## Ta2AlC [P63/mmc], W migration by the vacancy mechanism, on Al's site, paired with a vacancy of Al
DFT (r2SCAN) results
m_W, lowest-energy state: 0.0 Bohr magnetons
relaxation volume Ω_rel of the lowest-energy state: 1.1 Å³
shortest W–Ta interatomic distance in the most stable configuration: 2.80 Å
shortest W–Al interatomic distance in the most stable configuration: 2.92 Å

## substitutional I at the Al site 2.1 Å below the Al/Ni-terminated NiAl(110) surface
BEEF-vdW on rescaled rev-vdW-DF2 geometries results
remark: the same calculation in rev-vdW-DF2 missed its lab check on pure metals
substitution energy ΔE_sub (I source: HI gas minus 0.5 H2, Al sink: solid Al): 4.41 eV
segregation energy ΔE_seg referenced to a like site 4.2 Å beneath the surface (negative values favour this site): -0.28 eV